At the r2SCAN+U+rVV10 level, VAgI₃ (space group R3̄) shows an average atomic basin volume of silver from Bader analysis of 23.6 Å³, an average atomic basin volume of vanadium from Bader analysis of 13.6 Å³ and an average atomic basin volume of iodine from Bader analysis of 40.9 Å³.